First-principles data

Crystal & Symmetry & Case & Theory & Remark & Result \\
\hline
SiH₃SiHSiH₃ on NiSi₂(111) with Si termination and an Cl precoverage of 8.7 per nm² & - & in-plane cell area 1.15 nm² & optB88-vdW//rev-vdW-DF2 & the same calculation in rev-vdW-DF2 missed its lab check on clean surfaces; the surface itself rearranges & formation energy relative to SiH₄(g) and H₂(g) 0.58 eV; adsorption energy relative to that on the clean surface (positive = destabilized) 1.46 eV \\
SiH₂I₂ + (CH₃)₂NNH₂ → SiHI₂NHN(CH₃)₂ + H₂ (gas-phase protonolysis) & - & - & PBE0-D3(BJ)//ωB97X-D3(BJ) & - & enthalpy of reaction at 298 K -59.1 kJ/mol \\
amorphous InGaZnO_x (In/Ga/Zn molar ratio 2/1/2) & - & Zn atom (neighbours O at 1.95, 2.04, 2.08, 2.15 and 2.32 Å; nearest metal In at 3.05 Å), undefected host, quenched structure no. 7 & LAK ΔSCF on r2SCAN geometries & not checked against measurements; a learned potential made the glass & Zn 2p core-level shift (CLS) from the mean Zn binding energy in the pristine film -0.02 eV \\
4H-CSi & P6₃mc, No. 186 & point defect Ru_Si, Si_h site, net magnetic moment 1 μB when the charge is +1 and 0 μB when it is 0 & HSE06 + one-dimensional multiphonon theory & such values missed their lab check badly, and real capture can be far faster & hole-capture cross section of the 0 charge state at 300 K, direct multiphonon process 6.8e-19 cm²; hole-capture cross section of the 0 charge state at 150 K, direct multiphonon process 8.5e-19 cm²; hole-capture cross section of the 0 charge state at 450 K, direct multiphonon process 7.2e-19 cm²; hole trapping coefficient at 300 K via direct multiphonon emission, trap charge state 0 prior to capture 6.3e-12 cm³/s; apparent activation energy Eσ for hole capture at charge 0, from the cross-section near 300 K 0.00 eV \\
SiH₂I₂(ads) → SiHI₂(ads) + H(ads) on Si-terminated tetragonal MoSi₂(112), PF₃-precovered at 4.0 nm⁻² & - & in-plane cell area 1.24 nm² & RPBE//rev-vdW-DF2 & the layer has a lower arrangement that the search missed; the surface itself rearranges; the layer rearranges into a lower form than its reference; the search may have missed a lower arrangement of the layer; the clean surface was searched harder than the layer; only an estimate, as no saddle converged & transition-state energy relative to that on the clean surface, both referenced to the gas phase 1.36 eV \\
monoclinic HfO2 & P21/c & Sr on Hf's site next to Ta on Hf's site, charge -2, spin 1/2, about C1 symmetry, nucleus: O with 3 Hf at 2.06 to 2.33 Å and 1 Ta at 2.29 Å, 2.29 Å from the atom with the most spin & hybrid DFT (HSE06) & - & smallest-magnitude principal value of the ¹⁷O hyperfine tensor 2.08 MHz; ¹⁷O A-tensor eigenvalue of intermediate magnitude 4.36 MHz; ¹⁷O HFC principal value Aii (greatest in magnitude) -7.31 MHz; core correction A1c to the ¹⁷O Fermi-contact hyperfine coupling 1.17 MHz \\
SiO₂ on strained Si₀.₇₅Ge₀.₂₅(110), lattice-matched in-plane to Si & - & Si dangling bond (backed by three Si, a centre of the Pb family) near the interface, 0.7 Å into the Si0.75Ge0.25 from interface 2, total charge 0, reaction: Si• + H2O → Si-OH + H & hybrid DFT (HSE06) & one path at one site in one model; the bonds that change differ from those named; the released atom ends up bonded, not free; the products have a lower arrangement; not checked against measurements & reverse energy barrier 0.60 eV \\
additional Ta atom in organosilicate glass (SiCOH) with a 25% fraction of CH₂ bridging groups & - & net charge +1, mean of the cells & DD-PBE0 on r2SCAN geometries & not checked against measurements; the glass is a bond-switching model; an electronic state is unsure; a saddle is unconfirmed; a lower path may be missing & energy barrier to migrate 10 Å from the most stable site 4.96 eV \\
isolated Al atom on a suspended pristine 1H-MoTe₂ monolayer & - & - & RPBE on r2SCAN+rVV10 geometries & the same calculation in r2SCAN+rVV10 missed its lab check; at its deepest site the atom has taken the place of one Mo, which it pushed off & binding strength at the deepest site, measured from the isolated atom (positive if bound) 1.15 eV \\
alpha-Al2O3 & R-3c & Ir on Al's site, charge -3, spin 1/2, about C1 symmetry, nucleus: Ir with 3 O at 1.98 to 2.25 Å, part of the defect and with the most spin & r2SCAN on HSE06 geometries & this charge is never the stable one & spin density integrated over the atom's Voronoi cell 0.680 electrons \\
NbI₅ on NbSi₂(101̄2) with Si termination and an I precoverage of 5.2 per nm² & - & in-plane cell area 1.53 nm² & RPBE//rev-vdW-DF2 & the same calculation in rev-vdW-DF2 missed its lab check on clean surfaces; it may split as it lands; an adsorbed state may be short-lived; it binds differently on the clean surface & adsorption energy relative to that on the clean surface (positive = destabilized) 1.67 eV \\
bare GaAs(110) surface & - & reaction PH3(g) → PH2* + H* (dissociative adsorption; PH2 goes to the Ga atom and H to the N atom) at two bonded surface atoms (bare Ga and bare N), A = 1.35 nm² per surface cell & r2SCAN+rVV10 & not checked against measurements & energy of adsorption before reaction, with negative values for bound states -0.84 eV; energy of reaction, from isolated reactants to product -1.63 eV; ΔE_rxn from the separated reactants to the product, at the most favourable site found -2.00 eV \\
amorphous InGaZnO4 of low density (4.75 g/cm³) & - & O atom (bonded to 1 In, 1 Ga and 1 Zn; 3.04 Å from the defect) at an O vacancy holding one H (charge -1; as H on metal; the missing O was bonded to 2 In, 1 Ga and 1 Zn; nearest metals In at 1.7 Å, Ga at 2.0 Å, In at 2.4 Å, Zn at 2.7 Å and Zn at 3.4 Å) & HSE06 on r2SCAN geometries & such values missed their lab check; a learned potential made the glass; it may ionize in a larger cell; metals trap two of the electrons, and in HSE06 such forms are almost never as stable as charge +1 & ¹⁷O quadrupole coupling C_Q (eQV_zz/h) 5.96 MHz \\
amorphous oxide of In and Zn in the atomic ratio 1:2 & - & Zn atom (bonded to 4 O; 3.43 Å from the defect) at an O vacancy (charge 0; the missing O was bonded to 1 In and 2 Zn; nearest metals Zn at 1.6 Å, Zn at 1.6 Å, In at 1.9 Å, Zn at 3.3 Å and Zn at 3.4 Å) & DFT (r2SCAN) & such values missed their lab check; a learned potential made the glass & QCC C_Q for Zn-67 -16.4 MHz; asymmetry parameter of the nuclear quadrupole interaction 0.13 \\
Pb at the Σ5 (310)[001] symmetric tilt grain boundary in fcc Au & - & substituting for Au 1.4 Å from the boundary plane, one solute atom per 0.54 nm² & DFT (r2SCAN) & this method missed its lab check & ΔE_seg (bulk Au substitutional reference, negative = exothermic segregation) -0.95 eV \\
cubic Cu & Fm3̄m, No. 225 & cleavage along a (100) plane doped with Se at Cu sites, 3.92 Se atoms/nm² (1 per 4 primitive surface cells), charge-neutral supercell, cleaved between atomic layers 1.79 Å apart, Se on the relaxed cleavage surface & DFT (r2SCAN) & - & Se Bader charge -0.56 e; shortest Se-Cu interatomic distance 2.573 Å; vertical position of Se with respect to the outermost host atom (positive outward) 0.51 Å \\
clean bixbyite In₂O₃(111) surface & - & etch step *InBr + HBr(g) → *InBr-Br + H (on 1 O), where Br is shared with In (HBr splitting its H-Br bond; once the site has reacted with 1 HBr), simulation cell of 1.78 nm² & HSE06-D3(BJ)//r2SCAN+rVV10 & - & theoretical energy gap Eg of the thin slab with its surface states prior to the reaction 2.39 eV; position of the slab's highest filled level prior to reaction, with the vacuum level set to zero -7.21 eV; vacuum-referenced lowest unoccupied eigenvalue of the slab prior to the step -4.82 eV \\
hydroxylated monoclinic ZrO2(-111), with 4.5 bridging OH per nm² & - & N atom (bonded to 2 H and C, and to Zr of the surface; donating an H bond to O) of intact adsorbed (3-aminopropyl)triethoxysilane, coverage 0.75 per nm² & r2SCAN+rVV10 & a bond of the surface opens & min. N-H bond distance 1.02 Å; longest N–H bond 1.03 Å; d(N–C) 1.47 Å; adsorbate–surface N–Zr bond length 2.38 Å; donated H-bond length (H···O) 1.82 Å; height above the topmost non-hydrogen atom of the adsorbate-free surface 1.0 Å \\
pristine (111) facet of Al & - & ordered monolayer of the sulfonic acid C18H38O3S (R-SO3H → RSO3* + ½ H2, R = octadecyl), packing density 3.63 molecules/nm², 1 per supercell & rev-vdW-DF2 & not checked against measurements; a thicker slab binds a little more weakly & ΔE_rxn per molecule (vs uncoated surface + gas, negative if favourable) -3.62 eV; area-normalized reaction energy with respect to the uncoated substrate and the vapor (negative values favorable) -13.1 eV/nm² \\
pristine (110) facet of Nb & - & ordered monolayer of the phosphonic acid C8H19O3P (R-PO(OH)2 → RPO3H* + ½ H2, R = octyl), packing density 5.21 molecules/nm², 2 per supercell & optB88-vdW on rev-vdW-DF2 geometries & not checked against measurements; noisy by about 0.05 eV & work function of the bare surface 4.70 eV \\
trigonal Al₃Pt₂ & P3̄m1, No. 164 & unsupported (0001) film with a thickness of 2.08 nm, made, 20 atomic layers, Al termination top and bottom, bulk-truncated d12(Al–Pt) = 0.97 Å & DFT (r2SCAN) & not checked against measurements & energy per atom relative to the bulk crystal at 0 K 0.155 eV per atom; excess energy normalized by the nominal surface area at 0 K 1.62 J/m² \\
w-AlN & - & point defect Re_Al, μ_tot(q = +2) = 2 μB, μ_tot(q = +1) = 1 μB & hybrid DFT (HSE06) & such energies were too low in their lab check & vertical PL energy, conduction band electron captured by the defect at q = +2 2.52 eV; vertical photoionization energy for electron emission from charge state +1 4.00 eV; Eem^vert (h⁺ capture, initial q = +1) 1.60 eV; vertical absorption energy for exciting a valence band electron to the defect at charge +2 3.08 eV \\
hexagonal CW & P6̄m2, No. 187 & structure type WC, shear plane (101̄1), shear direction [1̄21̄0], other σij = 0 & DFT (r2SCAN) & - & strain normal to the shear plane at 19.7% shear strain 2.4 %; strain normal to the shear plane at 21% shear strain 2.7 %; strain normal to the shear plane at 22.8% shear strain 3.3 %; strain normal to the shear plane at 24.5% shear strain 3.9 % \\
CHCHCHCHCHCH adsorbed on Pt(111) & - & - & r2SCAN+rVV10//rev-vdW-DF2 & the same calculation in rev-vdW-DF2 missed its lab check & formation energy relative to CH₄(g) and H₂(g) 5.59 eV \\
amorphous InGaZnO_x (In/Ga/Zn molar ratio 1/4/1) & - & Ga atom (bonded to 4 O; 3.33 Å from the defect) at an O vacancy (charge 0; the missing O was bonded to 3 Ga; nearest metals Ga at 1.4 Å, Ga at 1.7 Å, Ga at 2.0 Å, Ga at 3.3 Å and Ga at 3.7 Å) & LAK on r2SCAN geometries & such values missed their lab check; a learned potential made the glass; includes a lasting rearrangement of the glass & ⁷¹Ga quadrupole coupling constant (C_Q) -16.9 MHz \\
amorphous InGaZnO_x (In/Ga/Zn molar ratio 3/2/1) & - & O atom (bonded to 2 In, 1 Ga and 1 Zn at 1.94 to 2.53 Å), undefected host, quenched structure no. 7 & r2SCAN with semicore states & such values missed their lab check; a learned potential made the glass & ¹⁷O quadrupole coupling C_Q (eQV_zz/h) 3.22 MHz \\
zinc-blende AsGa & F4̄3m, No. 216 & Hᵢ-Mg_Ga pair, charge -1, spin 1/2, about Cs symmetry, nucleus: As with 3 Ga at 2.41 to 2.42 Å, 1 H at 2.55 Å and 1 Mg at 2.55 Å, 2.55 Å from the atom with the most spin & DD-PBE0 on HSE06 geometries & this charge is never the stable one; not fully relaxed; the isotropic part lacks core polarization & ⁷⁵As isotropic hfcc 145 MHz; ⁷⁵As anisotropic hyperfine constant b (A∥ = a + 2b) -3.12 MHz \\
La solute atom at a CSL interface of Cu(111) and Ru(0001) & - & substitution at the most open Cu site, coverage one solute per 0.72 nm², 13:12 surface-cell coincidence, twist 16.1°, Ru strained -2.7%/-2.7% & DFT (r2SCAN) & not checked against measurements; an idealized interface, with no sites tried inside the Ru & ΔE_seg (bulk Cu substitutional reference, negative = exothermic segregation) -1.19 eV \\
α-cristobalite SiO2(101) with 4.9 single silanols per nm² & - & band of the Si-O stretch of O bonded to Mo and Si (one mode per cell) at the reacting site after the step O-MoOCl3* + H2O → O-MoOCl2(OH)* + HCl (earlier: MoOCl4 binds at O-H and loses Cl as HCl), 1.6 nm² cell & DFT (PBEsol) & the product may have lower forms & mean internuclear distance r of the bonds taking part in the stretch 1.635 Å \\
amorphous In-Ga oxide (In:Ga = 2:1) & - & O atom (bonded to 2 In and 1 Ga; to 3 In and 1 Ga without the defect; 2.52 Å from the defect) at interstitial H (charge -1; as a hydroxyl; nearest metals In at 2.4 Å, In at 2.5 Å, In at 2.5 Å, In at 2.6 Å and Ga at 3.0 Å) & LAK on r2SCAN geometries & such values missed their lab check; a learned potential made the glass; metals trap two of the electrons, and in HSE06 such forms are almost never as stable as charge +1; includes a lasting rearrangement of the glass; the sign means little, as η is near 1 & ¹⁷O quadrupole coupling C_Q (eQV_zz/h) -4.07 MHz \\
gaseous SnCl2(py) & - & name: dichloro(pyridine)tin & binary-encounter-Bethe (BEB) theory on Hartree-Fock orbitals with an ωB97M-V threshold & this method missed its lab check & maximum total electron ionization cross section σ_max 21.8 Å² \\
Mo2C & Pbcn & Re migration by the vacancy mechanism, on Mo's site, paired with a vacancy of Mo, axes a < c < b & RPBE on r2SCAN geometries & the same calculation in r2SCAN missed its lab check & activation energy of diffusion at a fixed vacancy concentration 2.50 eV \\